Relaxed structures from a DFT study of an ordered monolayer of the alkyne C14H26 (R-C≡CH → RCC* + ½ H2, R = dodecyl) on bare Ni(111)

They can include metastable forms, forms that only their symmetry keeps from distorting, and reference structures, such as a clean host or a free molecule. Many lattices were held, and may come from another functional. Learned potentials proposed many of the starting structures, and made any amorphous part.

A slab (28 C, 50 H and 28 Ni atoms, net moment 15.3 μB), relaxed in rev-vdW-DF2 with the first 14 atoms held:
106
Lattice="-8.576 -2.122 0 0 -4.244 0 0 0 42" pbc="T T F"
Ni -6.126 -4.951 1
Ni -3.675 -4.951 1
Ni -7.351 -2.829 1
Ni -4.901 -2.829 1
Ni -2.45 -2.829 1
Ni 0 -2.829 1
Ni -1.225 -0.707 1
Ni -7.351 -5.659 3.001
Ni -6.126 -3.537 3.001
Ni -3.675 -3.537 3.001
Ni -1.225 -3.537 3.001
Ni -4.901 -1.415 3.001
Ni -2.45 -1.415 3.001
Ni 0 -1.415 3.001
Ni -7.351 -4.239 5.023
Ni -4.908 -4.247 4.994
Ni -2.445 -4.243 5.006
Ni -6.134 -2.156 5.049
Ni -3.69 -2.125 5.016
Ni -1.228 -2.115 5.028
Ni -8.566 -2.14 5.064
Ni -6.093 -5.021 6.987
Ni -3.742 -4.999 7.019
Ni -2.441 -2.753 7.045
Ni -0.026 -2.784 7.005
Ni -4.876 -2.9 7.092
Ni -1.232 -0.667 7.129
Ni -7.342 -2.893 7.525
C -7.287 -5.458 8.327
C -2.494 -4.229 8.265
C -3.661 -3.611 8.586
C -7.884 -4.319 8.789
H -5.208 -2.604 9.68
C -4.369 -3.293 9.88
H -0.838 -1.187 9.875
C -0.042 -1.927 10.067
H -4.838 -4.236 10.228
H -0.542 -2.87 10.367
H -2.999 -1.785 10.624
H -7.228 -2.621 10.91
C -3.488 -2.706 10.994
C -7.742 -3.55 11.219
H -2.675 -3.417 11.238
H -6.951 -4.292 11.444
H -5.141 -1.706 11.964
C -4.322 -2.4 12.243
H -0.822 -0.454 12.195
C -0.019 -1.172 12.458
H -4.823 -3.328 12.581
H -0.535 -2.108 12.746
H -3.036 -0.87 13.087
H -7.305 -1.817 13.374
C -3.544 -1.797 13.416
C -7.823 -2.754 13.657
H -2.738 -2.492 13.723
H -7.027 -3.47 13.942
H -5.246 -5.04 14.301
H -0.956 -3.908 14.553
C -4.44 -1.487 14.62
H -4.952 -2.415 14.941
C -0.157 -0.372 14.854
H -0.677 -1.311 15.128
H -3.19 -4.195 15.503
H -7.481 -5.25 15.801
C -3.71 -5.12 15.819
C -8.01 -6.183 16.077
H -2.914 -1.569 16.158
H -7.223 -2.651 16.395
H -5.439 -4.115 16.642
H -1.169 -3.085 16.915
C -4.643 -4.803 16.991
C -0.376 -3.785 17.246
H -5.163 -1.484 17.304
H -0.898 -0.477 17.524
H -3.416 -3.26 17.893
H -7.719 -4.401 18.189
C -3.944 -4.183 18.202
C -8.253 -5.329 18.473
H -3.157 -4.874 18.565
H -7.469 -6.035 18.814
H -5.683 -3.163 18.984
C -4.903 -3.86 19.349
H -1.416 -2.212 19.284
H -5.44 -4.781 19.646
C -0.63 -2.912 19.63
H -1.159 -3.842 19.915
H -3.689 -2.331 20.294
H -7.976 -3.521 20.564
C -4.227 -3.254 20.581
C -8.509 -4.447 20.855
H -3.451 -3.952 20.953
H -7.724 -5.15 21.198
H -5.97 -2.228 21.339
C -5.21 -2.942 21.71
H -1.648 -1.301 21.678
H -5.765 -3.862 21.971
C -0.879 -2.022 22.016
H -1.428 -2.943 22.288
H -4.02 -1.431 22.75
H -8.202 -2.658 23.011
C -4.548 -2.375 22.965
C -0.161 -1.471 23.248
H -3.808 -3.082 23.378
H -7.991 -4.313 23.626
H -5.29 -2.174 23.753
H -0.865 -1.259 24.068

A slab (28 C, 50 H and 28 Ni atoms, net moment 15.4 μB), relaxed in rev-vdW-DF2 with the first 14 atoms held:
106
Lattice="-8.576 -2.122 0 0 -4.244 0 0 0 42" pbc="T T F"
Ni -6.126 -4.951 1
Ni -3.675 -4.951 1
Ni -7.351 -2.829 1
Ni -4.901 -2.829 1
Ni -2.45 -2.829 1
Ni 0 -2.829 1
Ni -1.225 -0.707 1
Ni -7.351 -5.659 3.001
Ni -6.126 -3.537 3.001
Ni -3.675 -3.537 3.001
Ni -1.225 -3.537 3.001
Ni -4.901 -1.415 3.001
Ni -2.45 -1.415 3.001
Ni 0 -1.415 3.001
Ni -2.465 -4.252 5.022
Ni -4.893 -4.246 5.04
Ni -8.558 -2.125 5.012
Ni -6.122 -2.121 4.998
Ni -3.67 -2.108 5.031
Ni -1.219 -2.131 4.996
Ni -7.361 -4.24 5.052
Ni -6.165 -4.906 7.043
Ni -4.876 -2.846 7.016
Ni -2.462 -2.789 7.022
Ni -1.145 -0.779 6.985
Ni -7.341 -2.856 7.138
Ni -0.024 -2.879 7.083
Ni -3.743 -4.984 7.342
C -2.337 -4.248 8.226
C -6.112 -2.14 8.292
C -1.184 -3.612 8.555
C -5.166 -5.514 8.721
H -0.068 -2.29 9.816
H -4.256 -3.999 9.908
C -0.56 -3.278 9.883
H -8.315 -6.122 10.06
C -4.758 -4.966 10.063
H -3.975 -1.397 10.463
H -6.617 -4.087 10.734
H -2.393 -2.614 10.809
C -1.552 -3.292 11.049
C -5.849 -4.781 11.122
H -1.988 -4.303 11.153
H -6.356 -5.74 11.335
H -4.677 -3.278 12.136
H -0.394 -1.879 12.192
C -5.217 -4.21 12.395
C -0.896 -2.853 12.354
H -0.09 -3.566 12.621
H -4.439 -4.912 12.756
H -6.961 -3.202 13.192
H -2.679 -2.019 13.244
C -6.187 -3.916 13.537
C -1.866 -2.717 13.526
H -2.355 -3.689 13.729
H -6.727 -4.841 13.817
H -4.943 -2.419 14.483
H -0.649 -1.263 14.557
C -5.483 -3.344 14.768
C -1.182 -2.205 14.792
H -4.702 -4.056 15.102
H -0.397 -2.925 15.101
H -7.201 -2.328 15.606
H -2.921 -1.248 15.648
C -6.42 -3.042 15.936
C -2.131 -1.959 15.963
H -6.959 -3.966 16.224
H -2.654 -2.899 16.224
H -5.163 -1.547 16.869
H -0.881 -0.477 16.919
C -5.699 -2.473 17.157
C -1.417 -1.406 17.195
H -4.915 -3.186 17.482
H -0.633 -2.122 17.514
H -7.411 -5.705 18.013
H -3.132 -4.651 18.055
C -6.627 -2.175 18.335
C -2.346 -1.12 18.373
H -7.162 -3.1 18.625
H -2.878 -2.048 18.658
H -5.36 -4.927 19.26
H -1.08 -3.874 19.3
C -5.895 -1.608 19.551
C -1.615 -0.555 19.59
H -5.109 -2.323 19.867
H -0.829 -1.27 19.906
H -7.595 -4.837 20.426
H -3.316 -3.787 20.463
C -6.81 -5.555 20.739
C -2.531 -4.503 20.777
H -7.346 -2.234 21.032
H -3.065 -1.183 21.07
H -5.525 -4.075 21.646
H -1.251 -3.019 21.683
C -6.065 -4.991 21.949
C -1.787 -3.937 21.987
H -5.285 -1.468 22.259
H -1.004 -0.411 22.297
H -7.753 -3.951 22.862
H -3.482 -2.908 22.9
C -6.973 -4.681 23.138
C -2.696 -3.631 23.177
H -7.483 -5.589 23.499
H -3.198 -4.542 23.541
H -6.402 -4.258 23.98
H -2.127 -3.201 24.017

A slab (28 C, 50 H and 28 Ni atoms, net moment 15.1 μB), relaxed in rev-vdW-DF2 with the first 14 atoms held:
106
Lattice="-8.576 -2.122 0 0 -4.244 0 0 0 42" pbc="T T F"
Ni -6.126 -4.951 1
Ni -3.675 -4.951 1
Ni -7.351 -2.829 1
Ni -4.901 -2.829 1
Ni -2.45 -2.829 1
Ni 0 -2.829 1
Ni -1.225 -0.707 1
Ni -7.351 -5.659 3.001
Ni -6.126 -3.537 3.001
Ni -3.675 -3.537 3.001
Ni -1.225 -3.537 3.001
Ni -4.901 -1.415 3.001
Ni -2.45 -1.415 3.001
Ni 0 -1.415 3.001
Ni -7.364 -4.234 5.042
Ni -4.902 -4.247 4.976
Ni -2.441 -4.234 5.033
Ni -8.57 -2.131 5.039
Ni -6.142 -2.143 5.014
Ni -3.668 -2.135 5.036
Ni -1.238 -2.142 5.044
Ni -6.092 -5.008 6.969
Ni -3.746 -4.931 6.988
Ni -4.926 -2.867 6.974
Ni -1.222 -0.752 7.02
Ni -0.052 -2.865 7.056
Ni -7.352 -2.942 7.509
Ni -2.513 -2.847 7.556
C -7.249 -5.532 8.316
C -2.482 -1.133 8.347
C -7.783 -4.372 8.798
C -3.117 -4.254 8.805
H -4.732 -3.261 9.788
H -0.575 -1.152 10.014
C -8.409 -4.081 10.127
C -3.902 -3.942 10.052
H -4.369 -4.884 10.408
H -0.391 -2.868 10.425
H -2.612 -2.383 10.811
H -6.902 -2.78 10.981
C -7.434 -3.711 11.249
C -3.081 -3.31 11.189
H -6.666 -4.499 11.364
H -2.253 -3.991 11.465
H -4.757 -2.32 12.128
C -3.931 -2.997 12.423
H -0.443 -0.667 12.377
C -8.216 -3.532 12.55
H -4.419 -3.925 12.781
H -0.159 -2.359 12.791
H -2.65 -1.439 13.223
H -6.876 -2.142 13.527
C -3.151 -2.359 13.579
C -7.402 -3.088 13.759
H -2.337 -3.044 13.892
H -6.614 -3.834 13.983
H -4.833 -1.333 14.472
H -0.525 -4.301 14.726
C -4.03 -2.027 14.789
C -8.29 -2.89 14.985
H -4.546 -2.946 15.128
H -0.22 -1.723 15.229
H -2.764 -4.73 15.644
H -7.033 -5.675 15.965
C -3.279 -1.409 15.973
C -7.561 -2.37 16.219
H -2.479 -2.101 16.304
H -6.773 -3.09 16.518
H -4.995 -4.642 16.817
H -0.72 -3.541 17.079
C -4.196 -1.088 17.156
C -8.499 -2.121 17.397
H -4.716 -2.012 17.475
H -0.441 -0.941 17.662
H -2.962 -3.791 18.053
H -7.265 -4.871 18.354
C -3.486 -4.716 18.363
C -7.801 -5.8 18.63
H -2.695 -1.163 18.717
H -7.02 -2.266 18.968
H -5.227 -3.71 19.159
H -0.969 -2.69 19.438
C -4.439 -4.402 19.518
H -4.967 -5.327 19.817
C -0.18 -3.386 19.786
H -0.705 -4.317 20.073
H -3.23 -2.865 20.456
H -7.532 -3.99 20.72
C -3.762 -3.791 20.746
C -8.066 -4.915 21.012
H -2.982 -4.485 21.116
H -7.282 -5.615 21.362
H -5.508 -2.774 21.508
H -1.211 -1.769 21.82
C -4.742 -3.483 21.879
H -5.291 -4.405 22.144
C -0.442 -2.485 22.167
H -0.99 -3.405 22.442
H -3.557 -1.963 22.909
C -4.082 -2.908 23.13
H -7.786 -3.104 23.164
C -8.311 -4.044 23.4
H -3.339 -3.61 23.546
H -7.56 -4.755 23.784
H -4.824 -2.704 23.918
H -0.445 -1.715 24.216

A slab (14 C, 25 H and 16 Ni atoms, net moment 8.8 μB), relaxed in rev-vdW-DF2 with the first 8 atoms held:
55
Lattice="-4.9006 0 0 0 -4.244 0 0 0 42" pbc="T T F"
Ni -2.45 -2.829 1
Ni 0 -2.829 1
Ni -3.675 -0.707 1
Ni -1.225 -0.707 1
Ni -3.675 -3.537 3.001
Ni -1.225 -3.537 3.001
Ni -2.45 -1.415 3.001
Ni 0 -1.415 3.001
Ni -2.436 -4.238 5.025
Ni 0 -4.243 5
Ni -3.673 -2.122 5.013
Ni -1.24 -2.113 5.057
Ni -0.03 -2.775 7.039
Ni -3.597 -0.755 7.021
Ni -2.484 -2.865 7.115
Ni -1.218 -0.721 7.141
C -4.858 -0.02 8.241
C -3.743 -3.539 8.56
H -2.525 -2.224 9.763
C -3.249 -3.048 9.9
H -0.104 -1.842 10.199
H -2.689 -3.871 10.39
C -4.43 -2.596 10.77
H -0.21 -3.457 10.909
H -3.387 -1.139 11.994
C -4.045 -2.018 12.132
H -0.976 -0.895 12.33
H -3.454 -2.756 12.709
C -0.384 -1.614 12.932
H -1.034 -2.501 13.06
H -4.364 -0.103 14.185
C -0.101 -1 14.303
H -1.969 -4.166 14.429
H -4.413 -1.712 14.915
C -1.379 -0.624 15.052
H -2.012 -1.525 15.167
H -0.515 -3.336 16.317
C -1.141 -4.242 16.426
H -3.021 -3.179 16.535
H -0.551 -0.697 17.051
C -2.433 -3.882 17.158
H -3.059 -0.546 17.259
H -1.581 -2.361 18.441
C -2.208 -3.268 18.539
H -4.083 -2.196 18.659
H -1.621 -3.973 19.16
C -3.501 -2.913 19.271
H -4.133 -3.818 19.356
H -2.642 -1.418 20.572
C -3.272 -2.321 20.662
H -0.259 -1.242 20.815
H -2.689 -3.039 21.269
C -4.568 -1.974 21.389
H -0.295 -2.869 21.528
H -4.375 -1.542 22.384

A slab (14 C, 25 H and 16 Ni atoms, net moment 9.2 μB), relaxed in rev-vdW-DF2 with the first 8 atoms held:
55
Lattice="-4.9006 0 0 0 -4.244 0 0 0 42" pbc="T T F"
Ni -2.45 -2.829 1
Ni 0 -2.829 1
Ni -3.675 -0.707 1
Ni -1.225 -0.707 1
Ni -3.675 -3.537 3.001
Ni -1.225 -3.537 3.001
Ni -2.45 -1.415 3.001
Ni 0 -1.415 3.001
Ni -3.67 -2.128 4.998
Ni -1.226 -2.112 5.021
Ni -2.44 -0.013 5.041
Ni -0.013 -0.013 5.028
Ni -2.525 -2.851 7.035
Ni -4.88 -2.821 6.992
Ni -3.701 -0.715 6.989
Ni -1.242 -0.667 7.469
C -1.191 -2.32 8.314
C -1.687 -3.498 8.784
H -2.771 -0.55 10.115
C -2.101 -3.919 10.165
H -0.268 -0.762 10.493
H -2.674 -3.089 10.629
C -0.87 -0.001 11.026
H -0.235 -3.341 11.095
H -1.842 -1.415 12.346
C -1.213 -0.507 12.426
H -4.243 -1.556 12.692
H -1.828 -4 12.96
C -4.865 -0.826 13.249
H -4.245 -4.155 13.338
H -0.876 -2.29 14.557
C -0.255 -1.377 14.644
H -3.273 -2.418 14.861
H -0.868 -0.648 15.21
C -3.89 -1.701 15.438
H -3.275 -0.784 15.534
H -4.777 -3.192 16.731
C -4.163 -2.275 16.828
H -2.276 -3.312 17.037
H -4.782 -1.56 17.405
C -2.895 -2.599 17.617
H -2.283 -1.682 17.718
H -3.788 -4.096 18.897
C -3.174 -3.181 19.003
H -1.288 -4.22 19.219
H -3.795 -2.468 19.58
C -1.912 -3.51 19.798
H -1.299 -2.595 19.912
H -2.821 -0.766 21.056
C -2.202 -4.103 21.178
H -0.308 -0.913 21.41
H -2.819 -3.391 21.757
C -0.941 -0.202 21.967
H -0.334 -3.546 22.158
H -1.18 -0.658 22.941

A slab (14 C, 25 H and 16 Ni atoms, net moment 9.7 μB), relaxed in rev-vdW-DF2 with the first 8 atoms held:
55
Lattice="-2.4503 4.244 0 -4.9006 0 0 0 0 42" pbc="T T F"
Ni -4.901 1.415 1
Ni -2.45 1.415 1
Ni -6.126 3.537 1
Ni -3.675 3.537 1
Ni -3.675 0.707 3.001
Ni -1.225 0.707 3.001
Ni -4.901 2.829 3.001
Ni -2.45 2.829 3.001
Ni -4.898 0.012 5.022
Ni -3.668 2.117 5.023
Ni -1.231 2.119 5.026
Ni -4.9 4.243 5.002
Ni -3.618 3.55 7.03
Ni -6.172 3.553 7.042
Ni -4.899 1.4 7.085
Ni -2.447 1.359 7.087
C -4.894 2.776 8.281
C -4.867 4.099 8.562
H -2.437 1.786 9.498
C -2.383 0.719 9.785
H -4.45 0.34 10.266
H -1.393 0.595 10.262
C -3.49 0.428 10.802
H -3.823 2.493 11.286
H -5.758 3.697 11.292
C -3.536 1.565 11.82
H -2.51 1.75 12.194
H -5.499 1.234 12.694
C -4.452 1.374 13.025
H -4.63 3.493 13.402
H -4.179 0.449 13.568
C -4.348 2.579 13.96
H -3.283 2.721 14.23
H -6.244 2.397 15.001
C -5.169 2.504 15.244
H -2.778 0.4 15.537
H -4.895 1.593 15.812
C -4.954 3.74 16.115
H -3.871 3.844 16.324
H -6.802 3.651 17.241
C -5.716 3.738 17.437
H -3.278 1.642 17.682
H -5.443 2.838 18.021
C -2.99 0.746 18.266
H -1.897 0.837 18.426
H -4.79 0.687 19.471
C -3.696 0.773 19.619
H -3.709 2.921 19.848
H -5.851 4.126 20.206
C -3.39 2.033 20.426
H -2.294 2.128 20.541
H -5.151 1.968 21.714
C -4.054 2.045 21.802
H -3.712 1.193 22.413
H -3.826 2.969 22.357

A slab (14 C, 25 H and 20 Ni atoms, net moment 11.4 μB), relaxed in rev-vdW-DF2 with the first 10 atoms held:
59
Lattice="-6.1257 2.122 0 0 -4.244 0 0 0 42" pbc="T T F"
Ni -2.45 -2.829 1
Ni 0 -2.829 1
Ni -3.675 -0.707 1
Ni -1.225 -0.707 1
Ni -4.901 1.415 1
Ni -1.225 -3.537 3.001
Ni -4.901 -1.415 3.001
Ni -2.45 -1.415 3.001
Ni 0 -1.415 3.001
Ni -3.675 0.707 3.001
Ni -3.678 -2.124 4.992
Ni -1.221 -2.111 5.032
Ni -4.9 -0.009 5.013
Ni -2.431 -0.007 5.039
Ni -0.014 -0.011 5.047
Ni -2.495 -2.816 7.014
Ni -3.657 -0.704 6.997
Ni -4.864 1.399 6.997
Ni -6.033 -0.737 7.059
Ni -1.202 -0.672 7.521
C -1.26 -2.356 8.316
C -0.73 -3.507 8.822
H -4.93 1.001 9.734
H -4.251 -1.631 9.998
C -0.283 -3.846 10.218
C -5.016 -2.34 10.371
H -1.031 -0.3 10.641
H -0.34 -2.924 10.831
H -3.193 0.082 11.492
H -2.589 -2.524 11.782
C -4.746 1.552 11.836
C -3.354 0.988 12.11
H -5.508 0.824 12.181
H -4.897 -1.789 12.462
H -1.533 -0.774 13.309
H -0.988 -3.362 13.609
C -3.14 0.652 13.588
H -3.893 -0.099 13.904
C -1.742 0.13 13.916
H -3.344 -2.691 14.2
H -6.035 0.536 15.13
H -5.532 -2.042 15.444
C -1.552 -0.201 15.397
H -2.292 -0.969 15.699
C -0.146 -0.692 15.74
H -1.785 -3.548 16.005
H -4.432 -0.27 16.963
C -6.09 1.097 17.221
H -3.948 -2.845 17.287
H -0.697 -1.803 17.513
C -4.682 0.619 17.574
H -0.213 -0.134 17.83
H -2.821 -1.082 18.8
C -4.506 0.279 19.056
H -2.35 0.592 19.167
H -5.237 -0.503 19.337
C -3.093 -0.192 19.393
H -4.76 1.166 19.666
H -2.99 -0.454 20.457

A slab (14 C, 25 H and 20 Ni atoms, net moment 11.2 μB), relaxed in rev-vdW-DF2 with the first 10 atoms held:
59
Lattice="-6.1257 2.122 0 0 -4.244 0 0 0 42" pbc="T T F"
Ni -2.45 -2.829 1
Ni 0 -2.829 1
Ni -3.675 -0.707 1
Ni -1.225 -0.707 1
Ni -4.901 1.415 1
Ni -1.225 -3.537 3.001
Ni -4.901 -1.415 3.001
Ni -2.45 -1.415 3.001
Ni 0 -1.415 3.001
Ni -3.675 0.707 3.001
Ni -3.674 -2.121 5.002
Ni -1.222 -2.129 5.05
Ni -4.911 -0.004 5.011
Ni -2.456 0.012 5.029
Ni -0.014 0.002 5.004
Ni -1.239 -0.716 7.008
Ni -3.654 -0.635 7.031
Ni -4.993 1.362 7.011
Ni -2.413 -2.824 7.137
Ni -6.124 -0.751 7.101
C -3.7 -2.132 8.206
C -4.862 -1.49 8.526
H -0.229 -2.584 9.685
C -5.446 -1.068 9.849
H -3.989 0.509 10.053
H -5.773 -1.982 10.385
H -2.769 -1.667 10.457
C -4.423 -0.287 10.685
C -3.302 -1.138 11.27
H -1.781 0.388 11.39
H -4.955 0.219 11.51
H -3.737 -1.923 11.917
H -0.781 -1.839 12.121
C -2.303 -0.309 12.073
C -1.287 -1.157 12.829
H -2.847 0.33 12.795
H -5.817 -1.82 12.88
H -1.821 -1.818 13.539
C -0.251 -0.337 13.591
H -4.87 0.239 13.718
H -0.769 -3.88 14.272
C -5.394 0.938 14.396
H -3.83 -1.817 14.463
H -5.955 0.297 15.102
C -4.367 -2.482 15.167
H -2.802 0.274 15.224
H -4.891 -1.807 15.87
C -3.358 0.914 15.936
H -1.848 -1.791 16.099
H -3.897 0.218 16.604
C -2.37 -2.508 16.761
H -0.799 0.259 16.759
C -1.34 -3.363 17.497
H -2.928 -1.891 17.491
H -5.914 0.286 17.685
H -1.867 0.169 18.157
C -0.334 -2.557 18.317
H -5.716 -1.091 18.798
H -0.837 -1.981 19.111

A slab (14 C, 25 H and 20 Ni atoms, net moment 11.4 μB), relaxed in rev-vdW-DF2 with the first 10 atoms held:
59
Lattice="-6.1257 2.122 0 0 -4.244 0 0 0 42" pbc="T T F"
Ni -2.45 -2.829 1
Ni 0 -2.829 1
Ni -3.675 -0.707 1
Ni -1.225 -0.707 1
Ni -4.901 1.415 1
Ni -1.225 -3.537 3.001
Ni -4.901 -1.415 3.001
Ni -2.45 -1.415 3.001
Ni 0 -1.415 3.001
Ni -3.675 0.707 3.001
Ni -3.683 -2.121 5.009
Ni -1.23 -2.124 5.016
Ni -4.908 0.019 5.024
Ni -2.451 -0.006 5.016
Ni -0.008 -0.005 5.057
Ni -2.447 -2.892 7.047
Ni -0.008 -2.806 7.006
Ni -3.758 -0.676 7.039
Ni -1.178 -0.704 7.116
Ni -4.878 1.453 7.127
C -2.43 -1.395 8.235
C -3.587 -2.003 8.612
H -0.119 -0.265 9.473
C -4.14 -2.337 9.975
H -5.684 -0.811 10.034
H -4.065 0.812 10.115
C -5.587 -1.9 10.219
H -3.479 -1.879 10.736
H -2.039 -0.226 11.1
C -6.073 2.002 11.624
H -1.521 -2.884 11.677
H -5.954 0.914 11.798
C -1.403 0.274 11.858
H -5.432 -1.747 12.38
H -4 -0.166 12.783
H -3.462 -2.827 13.347
C -1.893 -0.069 13.262
H -1.773 -1.156 13.44
C -3.342 0.331 13.523
H -1.241 0.425 14.008
H -5.928 -0.124 14.498
C -3.812 -0.01 14.936
H -5.387 1.47 15.025
H -3.687 -1.097 15.113
C -5.259 0.387 15.216
H -3.148 0.487 15.67
H -1.696 -2.198 16.263
C -5.696 0.067 16.644
H -1.157 -0.586 16.737
H -5.562 -1.016 16.836
C -1.013 -1.663 16.951
H -5.021 0.58 17.355
H -3.56 -2.102 18.028
C -1.416 -1.952 18.397
H -3.031 -0.492 18.55
H -1.257 -3.026 18.609
C -2.864 -1.571 18.699
H -0.735 -1.406 19.078
H -3.146 -1.815 19.735
